DFT results

When AgGeSiAs2P (space group #1) is calculated with HSE06 hybrid DFT, the ΔH_mix relative to AgGeSiP3 (Cm) and AgGeSiAs3 (Cm) is 12.02 meV/atom.